DFT results

r²SCAN shifted to the HSE06 gap gives La3PO3 in C2/m, no. 12 a RI at 589 nm (vibration direction 6° from a) of 2.64, a refractive index at 589 nm for light polarized nearly perpendicular to the ab plane of 2.76 and a refractive index along the b axis at 589 nm of 3.70.
r2SCAN meta-GGA predicts that Mg2Ni3Ir in R-3m, no. 166 has a C_abs/V of a small sphere in water (400–700 nm) of 19 μm²/μm³ and a C_abs/V of a small sphere in water (700–1350 nm) of 4.0 μm²/μm³.
r2SCAN meta-GGA gives KPO2F2 in Pnma a m_e*[100] of 0.54 m0, a m_e* along c of 0.58 m0 and an electron effective mass along b of 0.60 m0.
r2SCAN meta-GGA predicts that Ti5C4N in Immm has a density of states at the Fermi level of 0.18 per eV per atom.
r2SCAN meta-GGA predicts that La3Mg5 in Im-3m, no. 229 has a R at λ = 450 nm of 60 %, a R at λ = 550 nm of 59 %, a R at λ = 633 nm of 59 % and a R at λ = 650 nm of 59 %.
r2SCAN meta-GGA predicts that Sr2Rh6P5 in I4/mmm has a theoretical VBM–CBM gap of 0.00 eV.
r2SCAN meta-GGA gives TiPt5Zn2 in I4/mmm, no. 139 an interband contribution to ε_2 at 0.5 eV of 52, an interband contribution to ε_2 at 0.75 eV of 40, an interband contribution to ε_2 at 1 eV of 21, an interband contribution to ε_2 at 1.25 eV of 24, an interband contribution to ε_2 at 1.5 eV of 35 and an interband contribution to ε_2 at 2 eV of 40.
r2SCAN meta-GGA gives Ta13Sn3 in Amm2, no. 38 an electronic density of states N(E_F) with SO coupling of 0.73 per eV per atom.